Calculated properties

dissociation of adsorbed AlCl₃ into adsorbed AlCl₂ and Cl on Al/Sc-terminated Al₃Sc(111) with 16.4 preadsorbed Al atoms per nm², 1.16 nm² cell by rev-vdW-DF2 (remark: the surface itself rearranges; further bonds break past the saddle) → stretched Al-Cl bond length in the TS geometry (bond breaking) 3.90 Å, ν‡ (magnitude of the imaginary frequency, fixed slab) 15 cm-1, net charge on the adsorbate at the saddle point (Bader partitioning) -1.44 e, ΔZPE‡ (forward) -0.01 eV
reaction Al(acac)Cl2* → Al(acac)Cl* + Cl* on Al/Cu-terminated η2-CuAl(001) (axes b < c < a), acac: acetylacetonate by rev-vdW-DF2 (remark: the saddle has no imaginary mode on a rigid slab) → stretched Al-Cl bond length in the TS geometry (bond breaking) 3.30 Å, net charge on the adsorbate at the saddle point (Bader partitioning) -2.01 e, ΔZPE‡ (forward) -0.01 eV
AlCl₃(ad) → AlCl₂(ad) + Cl(ad) on Al/Rh-terminated RhAl(110) precovered with 11.9 × 10¹⁴ F atoms/cm², 1.01 nm² cell by rev-vdW-DF2 (remark: the surface itself rearranges; counts from the reactant's rearranged layer; may include a further rebuilding of the surface) → stretched Al-Cl bond length in the TS geometry (bond breaking) 2.78 Å, ν‡ (magnitude of the imaginary frequency, fixed slab) 42 cm-1, net charge on the adsorbate at the saddle point (Bader partitioning) 0.32 e, ΔZPE‡ (forward) -0.01 eV
elementary step AlCl₃* → AlCl₂* + Cl* at the Al/Ru-terminated (110) surface of RuAl by rev-vdW-DF2 (remark: it probably has a faster way to split) → stretched Al-Cl bond length in the TS geometry (bond breaking) 2.43 Å, ν‡ (magnitude of the imaginary frequency, fixed slab) 52 cm-1, net charge on the adsorbate at the saddle point (Bader partitioning) -0.21 e, ΔZPE‡ (forward) -0.02 eV